| Formula | Space group | System | Theory | ⁶⁹Ga quadrupolar coupling constant C_Q [MHz] | Electric field gradient asymmetry parameter | Spin density integrated over the atom's Voronoi cell [electrons] | l = 0 projected spin population in the atom's PAW sphere [electrons] | Atomic p spin population ρ_p (PAW sphere) [electrons] |
|---|---|---|---|---|---|---|---|---|
| wurtzite GaN | P63mc | Mn on Ga's site next to Sc on Ga's site, charge +2, spin 1, about Cs symmetry, nucleus: Ga with 4 N at 1.92 to 2.04 Å, 3.21 Å from the atom with the most spin, mean of 2 alike | HSE06 hybrid DFT | 29.2 | 0.11 | 0.008 | 0.003 | 0.006 |